Crystal	Space group	Case	Method	Remark	Result
InZrSb2	Amm2	-	PBEsol	-	bulk elastic modulus 81 GPa
MgLiH3	R-3	-	HSE06	-	unit-cell edge length a 4.966 angstrom; c-axis length 13.31 angstrom; density 1.200 g/cm³; mean NN distance 1.917 angstrom; smallest interatomic separation 1.909 angstrom
Rh6Zr5Sc	Cmmm	-	PBEsol	-	bulk elastic modulus 174 GPa
BiNiF5	C2/c	S atom occupying a F lattice site (site 1 of 3), 1 out of 20	r2SCAN+rVV10	not the ground state	energy of substitution 4.32 eV
Sc8As4SbPSe2	C2/m	-	PBEsol	-	heat of formation -1.46 eV/atom
Co2YBGe	I4mm	-	r2SCAN+rVV10	-	electronic DOS in a window of about ±0.2 eV centered on the Fermi energy 0.443 states/eV per atom
Nb3AsTe3	P63/m	-	optB88-vdW	-	electronic DOS in a window of about ±0.4 eV centered on the Fermi energy 0.451 states/eV per atom
AuBa2Sb	P4/mmm	La atom occupying a Ba lattice site, 1 out of 16	PBEsol	-	electronic DOS in a window of about ±0.4 eV centered on the Fermi energy 0.395 states/eV per atom
Ni4ScLa	F-43m	-	HSE06	-	electronic DOS in a window of about ±0.4 eV centered on the Fermi energy 0.371 states/eV per atom
beta-HfMo2O8	C2/c	W substituting for Mo, 1 in 8	r2SCAN	doubtful: the cell isn't fully relaxed	theoretical maximum gap around the Fermi energy 3.346 eV; theoretical gap between the highest occupied and lowest unoccupied levels 3.346 eV
AgCsCl2	P4/nmm	(100) face, slab thickness = 7.4 Å	HSE06	-	theoretical min. direct gap 4.152 eV
Fe2TiZr	P4/mmm	(110) face, slab thickness = 6.4 Å	r2SCAN	doubtful	work function Φ 4.25 eV
Al4Ga2N3As3	P3m1	-	LDA	-	electronic DOS in a window of about ±0.4 eV centered on the Fermi energy 0.088 states/eV per atom
GaNi3Ca2Si4	P-4m2	Sr atom occupying a Ca lattice site, 1 out of 8	HSE06	doubtful: the cells may differ in a second way, such as a distortion that only some of them made, so their differences needn't come from the stated change	electronic DOS in a window of about ±0.4 eV centered on the Fermi energy 0.282 states/eV per atom
Mo2NbTa4	Cmmm	-	PET-MAD-S 1.6 (machine-learned potential)	-	V/N 17.6 Å³ per atom
Cu4Si2Te3Se3	P1	-	PET-OMAD-S (machine-learned potential)	-	Voigt–Reuss–Hill shear modulus 26.20 GPa; Young's modulus (Voigt–Reuss–Hill average) 69.19 GPa; highest Gamma-point phonon wavenumber of the calculated cell 387.9 cm^-1; energy relative to the composition-weighted average of Cu2SiSe3 and Cu2SiTe3 in their Cc forms 11.74 meV atom⁻¹; νH 0.321; longitudinal acoustic velocity (polycrystalline average) 4.190 km s⁻¹
V2Ru5Ir	Amm2	neutral Ru-on-V antisite (site 2 of 2), 32-atom cell, from the pure elements	PET-OMAD-S (machine-learned potential)	-	formation energy 0.54 eV
SnCa2S4	Ama2	neutral Sn vacancy, 28 atoms per supercell	HSE06	-	average displacement of first-nearest-neighbor atoms away from the defect site -0.544 angstrom; maximum displacement of a host atom from its unrelaxed position 2.706 angstrom
In2Pd4Ti3	P-3m1	(0001) face, slab thickness = 8.5 Å	r2SCAN	-	electronic DOS in a window of about ±0.2 eV centered on the Fermi energy 0.768 states/eV per atom; spin polarisation of the electronic states near the Fermi level -0.91 %
TaNaOCl4	C2/m	2D sheet, 2L	HSE06+D3	doubtful: the cells may differ in a second way, such as a distortion that only some of them made, so their differences needn't come from the stated change	electron affinity 4.57 eV
Ba2Ti3Se8	C2/m	-	sX-LDA	-	theoretical band gap 1.05 eV
Al4NiIrRu4	P4mm	neutral antisite Ni on the Ir sublattice, 40 atoms per supercell	HSE03	-	electronic DOS in a window of about ±0.4 eV centered on the Fermi energy 0.593 states/eV per atom
Mo2NbSe6	-	neutral Se vacancy (next to 3 Mo) in a sheet, 27 atoms per supercell	HSE06+SOC	doubtful	ionization potential 5.69 eV
thortveitite (scandium pyrosilicate)	-	Pd atom occupying a Sc lattice site, doped with 10% palladium	r2SCAN	-	total spin magnetic moment of the cell 1 Bohr magnetons; maximum local spin moment 0.646 Bohr magnetons
ScTi3	P63/mmc	Hf substituting for Sc, 1 in 6	PBEsol	-	electronic DOS in a window of about ±0.4 eV centered on the Fermi energy 1.207 states/eV per atom
In2Al2NP3	P3m1	(11-20) surface, 5.8 Å film	HSE06	-	ionization potential 5.89 eV
scandium sesquiselenide	-	Y atom occupying a Sc lattice site in a sheet, 1 out of 14	PBEsol	-	ionization potential 6.25 eV
IrRaNaH6	F-43m	(110) face, slab thickness = 11.2 Å	PBEsol	-	electron affinity 1.47 eV
Hf4S4SeTe3	P3m1	-	rVV10	-	electronic DOS in a window of about ±0.4 eV centered on the Fermi energy 0.271 states/eV per atom
Ag3Cu4	R3	-	PBEsol	-	bulk elastic modulus 140 GPa
Mg2ScPd	F-43m	-	PET-OMat-S (machine-learned potential)	-	heat of formation -0.39 eV/atom
Pt3Fe	P63/mmc	neutral Fe vacancy, Pt-rich limit, 24-atom supercell	r2SCAN	-	formation energy 0.88 eV